DFT results

Crystal	Symmetry	System	Functional	Result
Hf2N	P-3m1, #164	-	OFR2	calculated band gap Eg 0.00 eV
Fe6Co2N	-	(101) thin film, roughly 8 angstroms thick, using the ordered phase's crystallographic axes	HSE	DOS within ~0.2 eV of EF 0.200 states/eV per atom; near-EF spin polarization 11.63 %; highest spin moment of any atom 3.108 μB